Compound & System & Functional & Remark & BE(Ru 3d5/2) relative to the Fermi edge with single-line experimental calibration [eV] & ΔBE(Ru 3d5/2) vs. the substrate peak [eV] & Initial-state component of the Ru 3d5/2 binding energy shift with respect to the substrate line [eV] & Relaxation contribution to the Ru 3d5/2 chemical shift with respect to the substrate peak [eV] \\
\hline
Ru(0001), with a quarter layer of O in hcp hollows (2×2) & surface Ru atom (bonded to 9 Ru, and to F of the adsorbate; 1.2 Å below the adsorbate-free surface's top heavy atom; one of 3 alike) beside reacted ClF3 (split into Cl (on Ru) and 3 × F (on Ru)), coverage 0.99 per nm² & r2SCAN ΔSCF on r2SCAN+rVV10 geometries & its lab check passed, but had no case like this; other products may be lower & 280.03 & 0.04 & 0.12 & -0.08 \\